First-principles data

Compound & Space group & Functional & Magnetic anisotropy energy (MAE) [meV per magnetic atom] \\
\hline
TiMnRuGe & No. 119 & r2SCAN + spin-orbit coupling & 0.11 \\
Sr2Mn2O5 & No. 65 & r2SCAN + spin-orbit coupling & 0.19 \\